First-principles data

We ran PBEsol on fcc Ir Σ5 (001) twist grain boundary containing N (one impurity atom per 0.74 nm²) (remark: only its sign in r2SCAN was checked against measurements) and found that its Rice-Wang ΔW$_{sep}$ per solute, no solute migration to a better surface site after cleavage (< 0 embrittling) is -2.06 eV.

When interstitial H at the (211) twin boundary in C11b WSi$_2$ (one impurity atom per 0.85 nm²) is calculated with r2SCAN (remark: not checked against measurements), the Rice-Wang ΔW$_{sep}$ per solute, no solute migration to a better surface site after cleavage (< 0 embrittling) is -1.14 eV, the ΔW$_{sep}$ per unit area, no solute redistribution after cleavage is -0.21 J/m2 and the free-surface segregation energy from an interstitial site in bulk WSi$_2$ (negative if bound), solute left where the cleavage finds it is -1.95 eV.

We ran PBEsol on interstitial C segregated to the RuAl(110)/TiN(111) interface with N termination of the TiN (1 solute per 1.64 nm², 13:21 surface unit cell match, twist angle 11.3°, TiN strain 1.7% and -1.2%) (remark: the same calculation in r2SCAN missed its lab check; an idealized interface, with no sites tried inside the TiN) and found that its free-surface minus interface segregation energy per solute atom (Rice-Wang, negative = embrittling), with the solute on the RuAl fracture surface is -0.68 eV.

We ran PBEsol on C at the coincidence interface of Cu(111) with N-terminated WC-type TaN(0001) (one solute atom per 0.66 nm², matched at 4:3 surface cells, rotated by 30°, TaN strained by -0.6% and -0.6%) (remark: the same calculation in r2SCAN missed its lab check; an idealized interface, with no sites tried inside the TaN; the fracture surfaces are metastable) and found that its Rice-Wang change in work of separation per solute atom, solute on the Cu fracture surface (negative if embrittling) is 0.00 eV.

When H dopant at the coincident-lattice interphase boundary between Ru(0001) and body-centred cubic Ta(110) (0.76 nm² of interface per solute atom, supercell with 6:5 surface cells, rotation angle 19.5°, in-plane strains in Ta of 0.2% and -1.8%) is calculated with r2SCAN (remark: this method missed its lab check; an idealized interface, with no sites tried inside the Ta; the conductor would break within itself first), the Rice-Wang change in work of separation per solute atom, solute on the Ru fracture surface (negative if embrittling) is -0.32 eV and the solute-induced change in work of separation, with the solute on the Ru side after fracture is -0.07 J/m2.

We ran r2SCAN on interstitial H at the Σ9 (221)[1$\bar{1}$0] symmetric tilt grain boundary in CsCl-type NiAl (one impurity atom per 0.74 nm²) (remark: not checked against measurements; the cut leaves faces that lie above the crystal's plain ones) and found that its solute-induced change in the work of separation per solute atom in the Rice-Wang model, lowest-energy site on either fracture surface (negative = embrittling) is -0.93 eV, its solute-induced change in work of separation, with the solute at its most stable site on either fracture surface is -0.20 J/m2 and its E$_{seg}$^FS (interstitial in bulk NiAl → lowest-energy site on either fracture surface, negative = bound) is -1.50 eV.

When Ru on the Al sublattice at the Σ5 (310)[001] symmetric tilt GB of θ-phase CuAl$_2$ (one impurity atom per 0.91 nm²) is calculated with RPBE (remark: not checked against measurements), the solute-induced change in the work of separation per solute atom in the Rice-Wang model, lowest-energy site on either fracture surface (negative = embrittling) is 0.22 eV.

We ran RPBE on S on the Si sublattice at the Σ5 (310)[001] symmetric tilt GB of NiSi$_2$ with the fluorite structure (one impurity atom per 0.92 nm²) (remark: not checked against measurements; the fracture surfaces are metastable; the cut leaves faces that lie above the crystal's plain ones) and found that its Rice-Wang ΔW$_{sep}$ per solute, no solute migration to a better surface site after cleavage (< 0 embrittling) is -0.84 eV.

We ran RPBE on carbon at the coincidence-lattice interface of iridium (111) with the (0001) face of β-phase Si$_3$N$_4$ (1 solute per 1.60 nm², 25:3 surface unit cell match, twist angle 30°, Si$_3$N$_4$ strain 3.2% and 3.2%) (remark: the same calculation in r2SCAN missed its lab check; an idealized interface, with no sites tried inside the Si3N4) and found that its Rice-Wang change in work of separation per solute atom, solute on the Ir fracture surface (negative if embrittling) is 0.35 eV.

We ran PBEsol on H in an interstitial site at the commensurate RuAl(110)/TaN(0001) interface, TaN in the WC-type structure with Ta termination (1 solute per 1.51 nm², 6:10 surface unit cell match, twist angle 24.7°, TaN strain 1.6% and -0.5%) (remark: the same calculation in r2SCAN missed its lab check; an idealized interface, with no sites tried inside the TaN; the conductor would break within itself first) and found that its free-surface minus interface segregation energy per solute atom (Rice-Wang, negative = embrittling), with the solute on the TaN fracture surface is -1.24 eV.

We ran PBEsol on Sn at the Σ13 (431)[-111] symmetric tilt grain boundary in bcc Mo (one solute atom per 1.01 nm²) (remark: only its sign in r2SCAN was checked against measurements) and found that its Rice-Wang ΔW$_{sep}$ per solute, no solute migration to a better surface site after cleavage (< 0 embrittling) is -1.60 eV.

We ran rev-vdW-DF2 on Mn at the coincidence interface of Cu(111) with two sheets of graphene (interfacial area of 0.66 nm² per solute, 12:13 surface-cell matching, rotated 16.1°, strains of -1.5% and -1.5% applied to the graphene) (remark: the same calculation in r2SCAN missed its lab check; an idealized interface, with no sites tried inside the graphene) and found that its Rice-Wang strengthening potency per solute atom for solute remaining on graphene after fracture (negative for an embrittler) is 3.19 eV.